Computed values

crystal; space group; method; remark; energy of mixing ΔE_mix (reference states: LiGaS2 and LiGaSe2, both in space group I-42d) [meV per atom]
ordered LiGaSe0.5S1.5; C2; AM05; doubtful: it includes the strain energy of another functional's geometry; 3.119
LiGaSeS; I212121; WC; doubtful: it includes the strain energy of another functional's geometry; 4.335